DFT results

rhombohedral Ga4Al4N4As3P in R3m, rhombohedral by AM05 (remark: doubtful: it includes the strain energy of another functional's geometry) => alloy formation enthalpy from the R3m parent compounds GaAlNP and GaAlNAs 3.080 meV atom⁻¹